| Formula | Space group | System | Method | Remark | Result |
|---|---|---|---|---|---|
| amorphous oxide of Ga and Zn in the atomic ratio 1:5 | - | H atom (of a hydroxyl; nearest O at 0.985 and 1.79 Å; its O has Ga at 1.92 Å (which has 4 O), Zn at 2.01 Å (4 O)) at interstitial H (charge -1; as a hydroxyl; nearest metals Ga at 2.4 Å, Zn at 2.5 Å, Zn at 2.5 Å, Zn at 2.6 Å and Zn at 3.0 Å) | r2SCAN | such values missed their lab check, which had only other elements; a learned potential made the glass; it may ionize in a larger cell; metals trap two of the electrons, and in HSE06 such forms are almost never as stable as charge +1; includes a lasting rearrangement of the glass | electric quadrupole coupling constant C_Q of the ²H nucleus 0.230 MHz; electric field gradient asymmetry parameter 0.03 |
| near-interface V_N in a pseudomorphic Al₀.₂₅Ga₀.₇₅N/GaN(0001) heterostructure | - | 3.5 Å into the Al0.25Ga0.75N from interface 1, the Ga face, (0001), of GaN against Al0.25Ga0.75N, at a site bonded to 1 Al + 3 Ga | HSE06 | one site in one model; this method missed its lab check; includes rebonding | configuration coordinate displacement ΔQ for the +3/+1 transition 7.3 amu^½ Å |
| TiAl | P4/mmm | superlattice extrinsic stacking fault on (111), with a shift of 1/6[11-2] on each of two neighbouring planes | LDA on r²SCAN geometries | the same calculation in r2SCAN missed its lab check | planar fault energy 145 mJ/m² |
| α-AlF3(01-12) at its fivefold site | - | reaction Al(NH2)2* + F* + NH3(g) → Al(NH2)3* + HF(g) at a top Al atom (originally bonded to 5 F), 1.92 nm² cell | r²SCAN+rVV10 | not checked against measurements; a state may be metastable | ΔE_uptake of the ligand 1.46 eV |
| perovskite CaTiO3 | - | (001) film clamped to the lattice of LaNiO3, space group P21/m | DD-PBE0 on r²SCAN+rVV10 geometries | not checked against measurements | computed energy band gap 3.9 eV |
| bare W(110) | - | ordered monolayer of the thiol C6H5F9S (R-SH → RS* + ½ H2, R = 1H,1H,2H,2H-perfluorohexyl), 3.54 molecules per nm², 1 per cell | optB88-vdW on rev-vdW-DF2 geometries | not checked against measurements | energy of reaction per attached molecule starting from the unfunctionalised substrate and the gas (negative if downhill) -2.91 eV |
| OSG network (SiCOH) of composition Si₃₀C₁₀O₅₅H₃₀ with a third as many CH3 groups as silicon atoms | - | reaction Si-O + NH3 → Si-NH2 + H-O of one molecule with one Si-O bond, at one 1.6 Å bond picked as typical, with the attacked Si bonded to 4 O, and the leaving O to 2 Si at an angle of 153° to the bond | r²SCAN on r²SCAN+rVV10 geometries | the same calculation in r2SCAN+rVV10 missed its lab check on reaction energies; the glass is a bond-switching model | Δ_rE relative to the infinitely separated molecule and glass, negative if exoergic 1.26 eV |
| otherwise H-covered Si(001)-2×1 | - | reaction Si2H6(g) → Si2H5* + H* (dissociative adsorption) at the two atoms of one dimer (bare Si and bare Si), 2.36 nm² cell | HSE06-D3(BJ)//r²SCAN+rVV10 | not checked against measurements | precursor-state adsorption energy before reaction (negative = bound) -0.65 eV; product energy referenced to the separated reactants -2.69 eV |
| regular Si-O bond near the interface of SiO2 on the polar faces of GaN | - | 1.3 Å into the amorphous SiO2 from interface 1, the Ga face, (0001), of GaN against SiO2, total charge 0, reaction: Si-O + HF → Si-F + H-O | RPBE + transition-state theory with a kT/h prefactor | one path at one site in one model; not checked against measurements | decadic logarithm of the forward rate constant in 1/s, corrected for zero-point energy, at 125 °C -11.8; decadic logarithm of the forward rate constant in 1/s, corrected for zero-point energy, at 400 °C -1.5; decadic logarithm of the ZPVE-corrected rate constant of the reverse reaction in s⁻¹ at 125 °C -13.8; decadic logarithm of the ZPVE-corrected rate constant of the reverse reaction in s⁻¹ at 400 °C -2.7 |
| amorphous oxide of In and Ga in the atomic ratio 2:1 | - | In atom (bonded to 5 O and 1 H; to 5 O without the defect; 2.43 Å from the defect) at interstitial H (charge -1; as H on metal; nearest metals In at 1.9 Å, In at 2.0 Å, In at 2.4 Å, Ga at 2.7 Å and Ga at 3.2 Å) | HSE06 on r²SCAN geometries | such values missed their lab check, which had only other elements; a learned potential made the glass; usually not the lowest form at this charge | ¹¹⁵In nuclear quadrupole coupling constant (C_Q) 276 MHz |
| germanium | Fd-3m | in biaxial tension in (110), equal strains in the plane, free along its normal | r2SCAN | - | biaxial modulus in the linear elastic regime 169 GPa |
| perovskite SrTiO3 with 3 Ba for Sr in 4 formula units | - | lowest arrangement found, (110) film at -2% biaxial strain, space group Pmm2, pseudocubic axes a ≤ b | LDA | the same calculation in r2SCAN+rVV10 missed its lab check; for one orientation of the dopants; the cell is polar, so this may be a frozen ferroelectric's response; r2SCAN+rVV10 missed a lab check of how strain shifts anatase's soft mode; omits the quantum motion that keeps real SrTiO3 non-polar | frequency of the a-polarised soft phonon 164 cm-1; soft-mode frequency (E ∥ b) 164 cm-1; wavenumber of the soft transverse optical phonon polarised along c 141 cm-1; soft-mode fraction of the ionic dielectric constant along a 0.18; soft-mode share of the b-axis lattice permittivity 0.18; soft-mode dielectric strength normalised to the sum over all polar phonons (E ∥ c) 0.19 |
| anatase TiO₂(001) without adsorbates | - | etch step CH3Cl(g) → CH3 (on 1 O) + Cl (on 1 Ti) (CH3Cl breaking its C-Cl bond), 1.28 nm² cell | HSE06-D3(BJ)//r²SCAN+rVV10 | not checked against measurements | adsorption energy of the unreacted molecule (negative = exothermic) -0.63 eV; energy of reaction, separated reactants to product -1.65 eV |
| HZO | Pc | migration of the Al interstitial, an ordered alloy, path: the lowest for long-range travel along one line, charge +3 | r2SCAN | a rival form or path lies close; not checked against measurements | lowest principal component of the activation elastic dipole tensor, transition state minus the orientation average of the ground state (positive if the crystal expands) -15.0 eV; middle eigenvalue of ΔP = P_saddle − ⟨P_ground state⟩, with ⟨ ⟩ the average over orientations (positive for lattice expansion) -6.0 eV; largest eigenvalue of ΔP_ij = P_ij(saddle) − ⟨P_ij(ground state)⟩ averaged over orientations (positive for lattice expansion) 8.6 eV |
| RhCl(PF₃)₂* on CH₃-precovered Rh(111), 6.4 CH₃ nm⁻² | - | 1.57 nm² cell | RPBE//rev-vdW-DF2 | the same calculation in rev-vdW-DF2 missed its lab check on clean surfaces | adsorption energy E_ads (negative = bound) -0.51 eV |
| hafnon (hafnium orthosilicate) | - | Si on the Hf site, charge +1, spin 1/2, about C1 symmetry, nucleus: Si with 5 O at 1.74 to 1.87 Å and 1 Si at 2.54 Å, part of the defect, 3.05 Å from the atom with the most spin | HSE06 | a lower, rearranged state exists; the isotropic part lacks core polarization | weakest principal silicon-29 hyperfine coupling -0.04 MHz; intermediate-magnitude principal value of the ²⁹Si hyperfine tensor 1.05 MHz; ²⁹Si A-tensor eigenvalue of greatest magnitude 1.24 MHz |